Computed values

We ran PBE0-D3(BJ) on the gas-phase reaction Cu(iPr-amd)2 → Cu(iPr-amd) + iPr-amd (iPr-amd: N,N'-diisopropylacetamidinato) and found that its shortest Cu–N bond distance to the departing ligand in the reactant is 1.982 Å, its longest Cu–N distance to the leaving group in the reactant is 2.010 Å, its total WMBO to the leaving ligand is 0.65, its Σq_Bader over the atoms of the leaving ligand, reactant state is -0.54 e and its De to unrelaxed fragments is 334 kJ/mol.